Calculated properties

1. MgZnGe4O10 (Amm2): DFT (PBE) mean distance from Zn to its 6 nearest neighbours 2.122 Å